Calculated properties

crystal & symmetry & case & theory & result \\
\hline
RbDyO2 & R-3m & Dy vacancy & r2SCAN with HSE06 band edges & unpaired electrons outside 4f shells (charge +3) 2 \\
RbTmO2 & R-3m & Tm vacancy & r2SCAN with HSE06 band edges & unpaired electrons outside 4f shells (charge +3) 2 \\
Ga2SSi & I-42d, No. 122 & point defect Gd_Ga & r2SCAN with HSE06 band edges & unpaired electrons outside 4f shells (charge +1) 1 \\
chalcopyrite copper aluminium disulphide & I-42d, No. 122 & point defect Gd_Cu & r2SCAN with HSE06 band edges & unpaired electrons outside 4f shells (charge +1) 1 \\
BaO8P2Si & C2/m, No. 12 & point defect Pr_Ba & r2SCAN with HSE06 band edges & unpaired electrons outside 4f shells (charge -3) 2 \\